First-principles data

compound, symmetry, system, theory, remark, result, lab value
"fluorinated monoclinic HfO2(-111), with 18.3 F per nm²", -, "surface F atom (bonded to 2 Hf; 0.2 Å below the adsorbate-free surface's top heavy atom; one of 3 alike) beside intact adsorbed SiMe2(NMe2)2, coverage 0.76 per nm²", HSE06 ΔSCF on r2SCAN+rVV10 geometries, "its lab check passed, but had no case like this; the surface is metastable, as it has a lower form; a bond of the surface opens", "core-level F 1s binding energy (from the vacuum level of the adsorbate-free surface, calibrated to one measured line) 692.86 eV", -
Zr5CuSb3, "P63/mcm, hexagonal", geometry optimized at the r²SCAN level, HSE06 + Boltzmann transport with a constant mean free path, not checked against measurements, "transverse orbital magnetoresistance Δρ/ρ (averaged over three axes, with field times mean free path at 100 T nm) 3.1 %; transverse orbital magnetoresistance Δρ/ρ (averaged over three axes, with field times mean free path at 1000 T nm) 61 %; longitudinal orbital magnetoresistance Δρ/ρ (averaged over three axes, with field times mean free path at 100 T nm) 1.6 %; longitudinal orbital magnetoresistance Δρ/ρ (averaged over three axes, with field times mean free path at 1000 T nm) 24 %", -
beta-silicon nitride, "P63/m, hexagonal", "sulfur-on-nitrogen substitution, most favourable atomic arrangement for each defect charge", HSE, a doubtful state; not checked against measurements, transition level above valence band (+1/-1) 3.91 eV; pressure coefficient of the transition level's height above the valence band (+1/-1) -5 meV/GPa; pressure coefficient of the transition level's depth below the conduction band (+1/-1) 19 meV/GPa, -
low quartz (silicon dioxide), -, "carbon-on-oxygen substitution neighboring copper in an interstitial position, charge 0, spin 1/2, about C1 symmetry, nucleus: Cu with 1 C at 1.82 Å and 1 O at 1.94 Å, part of the defect, 1.82 Å from the atom with the most spin", r2SCAN on HSE06 geometries, -, net spin on the atom (in its Voronoi cell) 0.153 electrons, -
FeRu2(CO)12(cr), -, "molecular crystal, space group Aea2, 4 formula units per primitive cell", r2SCAN-D4//rev-vdW-DF2, the same calculation in rev-vdW-DF2 missed its lab check on differences between like compounds, static sublimation energy (no vibrations) 106.0 kJ/mol; sublimation enthalpy at 298 K (estimated as the static energy minus 2RT) 101.1 kJ/mol; D4 dispersion part of the static sublimation energy 72.7 kJ/mol, -
an O vacancy near the interface of amorphous Al2O3 on bixbyite In2O3(001), -, "4.7 Å into the bixbyite In2O3 from interface 1, at a site bonded to 4 In", HSE, one site in one model; this method missed its lab check, effective correlation energy U (charge +1) 0.12 eV, -
tetragonal perovskite BTO, -, "lanthanum-on-barium substitution, using elemental reference phases for the atomic chemical potentials", rev-vdW-DF2 with HSE06 band edges, the perfect host is probably unstable at 0 K; not checked against measurements, formation energy with Fermi level in mid gap -2.29 eV; most stable charge with Fermi level in mid gap 1 e, -
electron ionization of gaseous Mg(CF3)Cl with neutral loss of MgCl to leave CF3⁺ and 2 free electrons, -, -, r2SCAN-D4//ωB97X-D3(BJ), not checked against measurements, thermochemical threshold energy at 0 K 11.60 eV, -
an isolated pair of neutral C and Fe atoms, -, lowest electronic state found, scalar-relativistic r2SCAN, -, energy of the next electron configuration found above the lowest (0.1 Å apart) 0.42 eV; energy of the next electron configuration found above the lowest (0.125 Å apart) 0.48 eV; energy of the next electron configuration found above the lowest (0.15 Å apart) 0.41 eV; energy of the next electron configuration found above the lowest (0.2 Å apart) 0.07 eV; energy of the next electron configuration found above the lowest (0.25 Å apart) 0.20 eV; energy of the next electron configuration found above the lowest (0.3 Å apart) 0.23 eV, -
the gas-phase dissociation NbO(OH)2 → Nb(OH)2 + O, -, -, r2SCAN-D4//ωB97X-D3(BJ), not checked against measurements, bond dissociation energy at 0 K 7.40 eV, -
"amorphous multicomponent oxide with In, Ga and Zn cations in a mole ratio of 1:1:2", -, "O atom (bonded to 4 Zn at 1.91 to 2.11 Å), sample 1, generated by quenching, no defect introduced", r²SCAN, such values missed their lab check; a learned potential made the glass, quadrupole coupling C_Q of ¹⁷O 2.27 MHz; field-gradient asymmetry η 0.68, -
molybdenum disilicide, "I4/mmm, tetragonal", "randomly placed interstitial O atoms, 12.2 defects per 100 lattice sites", r2SCAN on PBEsol geometries, "a cell changed shape, which a film might not allow; not fully relaxed", density of states at the Fermi level 0.14 states/(eV atom), -
two-atom system of uncharged Nb and Au in free space, -, "classical trajectories on the repulsive branch of the lowest potential curve found, at the stated c.m. energy", scalar-relativistic CCSD(T), not checked against measurements, momentum-transfer cross section (at 100 eV) 5.16 Å²; momentum-transfer cross section (at 300 eV) 3.41 Å², -
electron-attachment-induced fragmentation of vapor-phase SiH3Br into SiH3⁻ and neutral Br, -, -, CCSD(T)//ωB97X-D3(BJ), not checked against measurements, thermochemical threshold energy at 0 K 2.50 eV, -
Al7BN8, "Cm, monoclinic", "tin-on-boron substitution, ordered alloy", r2SCAN with HSE06 band edges, this method missed its lab check on levels, zero phonon line (hole capture at charge -1) 3.68 eV; relaxation energy (hole capture at charge -1) 1.58 eV; mean phonon energy (hole capture at charge -1) 47 meV; lower bound on the Huang Rhys factor (hole capture at charge -1) 34.0; classical barrier to nonradiative capture (hole capture at charge -1) 0.69 eV; emission width at 300 K (hole capture at charge -1) 0.76 eV, -
aqueous cleavage of the Si-H bond of Si-H on the dimer of a nine-atom cage cut from Si(100) and capped with H (a cluster model of silicon) by OH⁻, -, "3 additional explicit H₂O, etchant at 1 mol L⁻¹, associative reaction path", PBE0-D3(BJ)/SMD//B3LYP-D4, this method missed its lab check, "Gibbs energy barrier at 25 °C (largest rise from the reactants or any minimum reached first) 70.4 kJ/mol; log10 of the Eyring rate per bond in s⁻¹ (25 °C, 1 mol/L of etchant) 0.5", -
"OH-terminated wz-CoO(0001), 5.7 bridge-bonded OH per nm², a model for cobalt's native oxide", -, "tricarbonyl(trimethylenemethane)ruthenium adsorbed on a full inhibitor layer of acetic acid (bound by AcOH + OH* → C2H3O2* + H2O; 5.7 per nm²), 1.40 nm² periodic slab, gas held at 10 Pa", transition-state theory on HSE06-D3(BJ)//r2SCAN+rVV10, not checked against measurements; with estimated vibrations, "log10 of the equilibrium fractional coverage by the intact molecule, ignoring reactions (250 °C) -10.4", -
gallium antimonide, -, tungsten in an interstitial position, r2SCAN+rVV10 with HSE06 band edges, a lower state may be missing; a further charge may be stable, lowest stable charge 0.00 e, -
a-InGaZnO4, -, "Zn atom (bonded to 4 O; 2.91 Å from the defect) at an O vacancy (charge +2; the missing O was bonded to 1 In, 1 Ga and 1 Zn; nearest metals In at 2.1 Å, Zn at 2.2 Å, Ga at 2.4 Å, Zn at 2.9 Å and Zn at 3.0 Å)", r²SCAN, "not checked against measurements; a learned potential made the glass; without the cell's charged background, about 0.2 eV higher per unit of positive charge; with the core hole its sign may differ", initial-state Zn 1s binding-energy shift (relative to its element's mean in the defect-free film) -0.35 eV; initial-state Zn 1s binding-energy shift (relative to the same atom without the defect) 0.13 eV, -
tetragonal (P42/nmc) HfO2 with Ca on 9.38% of the cation sites and compensating vacancies on 4.69% of the O sites, -, "stress-free, one quasi-random Hf29Ca3O61 cell", HSE, "not checked against measurements; the tetragonal cell is distorted, and is tetragonal only on average; the cell is held, and may deform if free; nearer to cubic than to tetragonal", mean optical permittivity 4.27, -
gaseous GaH(OtBu)⁻, -, "singlet, anion of: (tert-butoxo)hydridogallium", ωB97X-D3(BJ), -, zero-point energy 3.530 eV, -
gaseous Ta(NtBu)(NEtMe)⁺, -, "doublet, rearranged, cation of: (tert-butylimido)(ethylmethylamido)tantalum", ωB97X-D3(BJ), -, Hirshfeld charge on the Ta atom 0.77 e; Hirshfeld spin population on the Ta atom 0.99, -
aqueous [NbOF2(OH)(H2O)2], -, "distorted octahedral, singlet", ωB97M-V/SMD//B3LYP-D4 with no outer waters, -, intrinsic atomic orbital charge on Nb 1.91 e; mean intrinsic atomic orbital charge per F ligand -0.57 e; mean intrinsic atomic orbital charge per water ligand 0.15 e; intrinsic atomic orbital charge on the hydroxide ligand -0.38 e; intrinsic atomic orbital charge on the oxo ligand -0.68 e; intrinsic atomic orbital charge on the most positive H 0.443 e, -
bare W(110) surface, -, "reaction Ru(EtCp)2 → Ru(EtCp)* + EtCp* (Ru(EtCp)2 = bis(ethylcyclopentadienyl)ruthenium) at a full inhibitor layer of acetylacetone (enol) (bound by Hacac → C5H7O2* + ½ H2; 2.7 per nm²), 1.48 nm² periodic slab, gas held at 10 Pa", transition-state theory on r2SCAN+rVV10, "not checked against measurements; a structure isn't fully relaxed; from a constrained structure, not a true saddle; the inhibitors move aside, over an unknown barrier; with estimated vibrations", log10 of the prefactor of the reaction from the adsorbed state in s⁻¹ (250 °C) 12.6; log10 of the rate constant of the reaction from the adsorbed state in s⁻¹ (250 °C) -36.0, -
clean TiN(100), -, "reaction Mo(PhEt)2 → Mo(PhEt)* + PhEt* (Mo(PhEt)2 = bis(ethylbenzene)molybdenum) at a full inhibitor layer of bis(dimethylamino)dimethylsilane (bound by SiMe2(NMe2)2 → SiC4H12N* + C2H6N*; 1.1 per nm²), 1.78 nm² periodic slab, gas held at 10 Pa", transition-state theory on rev-vdW-DF2//r2SCAN+rVV10, "not checked against measurements; from a constrained structure, not a true saddle; with estimated vibrations", log10 of the rate constant of the reaction from the adsorbed state in s⁻¹ (250 °C) -31.2, -
the gas-phase dissociation W(CO)3(N2) → W(CO)3 + N2, -, -, r2SCAN-D4//ωB97X-D3(BJ), not checked against measurements, bond dissociation energy at 0 K 1.25 eV, -
gas-phase dissociative ionization e⁻ + BF3(py) → BF3⁺ + pyridine + 2 e⁻, -, py: pyridine, ωB97M-V//ωB97X-D3(BJ), not checked against measurements, thermochemical threshold energy at 0 K 16.22 eV, -
a-In2O3, -, "In atom (neighbours O at 2.12, 2.15, 2.30, 2.33, 2.39 and 2.54 Å; H at 1.84 Å; nearest metal In at 3.14 Å; 1.84 Å from the defect) at an O vacancy holding two H (charge 0; as two H on metals; the missing O was bonded to 4 In; nearest metals In at 2.0 Å, In at 2.2 Å, In at 2.3 Å, In at 2.6 Å and In at 3.7 Å)", HSE06 ΔSCF on r2SCAN geometries, not checked against measurements; a learned potential made the glass, core-level In 3d binding-energy shift (relative to its element's mean in the defect-free film) 0.25 eV, -
"orthorhombic Pca2_1 ZrO2 doped with Sn on 3.12% of the cation sites, with uncompensated vacancies on 1.56% of the O sites", -, "0 GPa, Zr31SnO63 quasirandom supercell, single configuration", GGA-PBEsol, not checked against measurements, mean static permittivity (at fixed strain) 26.9; mean optical permittivity 5.63; static permittivity along the long axis a (at fixed strain) 23.2; static permittivity along b (at fixed strain) 28.9; static permittivity along the polar axis c (at fixed strain) 28.8, -
La3Ge3Cl2, "C2/m, monoclinic", r2SCAN-optimized geometry with lattice parameters b < c < a, LAK, "without dispersion, so weakly bound layers or chains may lie too far apart", "product ρλ of resistivity and mean free path (constant mean free path, from the conductivity's mean over directions) 51.9 ×10⁻¹⁶ Ω m²", -
bare Cu(111) surface, -, "reaction [C5H7O2]* + Hf(OtBu)4 → OtBu* + [C5H7O2]Hf(OtBu)3* (Hf(OtBu)4 = tetrakis(tert-butoxo)hafnium) at a full inhibitor layer of acetylacetone (enol) (bound by Hacac → C5H7O2* + ½ H2; 2.7 per nm²), simulation cell cross-section 1.48 nm²", rev-vdW-DF2//r2SCAN+rVV10, "not checked against measurements; from a constrained structure, not a true saddle", transition-state energy (relative to the separated reactants) 0.91 eV; activation barrier (from the adsorbed state) 1.43 eV, -
gallium(III) phosphide, -, iron-on-gallium substitution, r2SCAN with HSE06 band edges, less sure for a partly filled d or f shell; this method missed its lab check, transition level above valence band (0/-1) 0.95 eV; transition level below conduction band (0/-1) 1.31 eV; transition level above valence band (-1/-2) 1.87 eV; transition level below conduction band (-1/-2) 0.39 eV, "GaP (F-43m): defect level above the valence band = 700 meV (for Fe, acceptor, Fe3+ (d5)), defect level below the conduction band = 0.26 eV (for Fe, acceptor, one of two levels), defect level above the valence band = 0.7 eV (for Fe, acceptor, Fe3+/Fe2+ transition, photoionization onset, optical absorption threshold), defect level below the conduction band = 0.26 eV (for Fe, second acceptor, substitutional, DLTS)"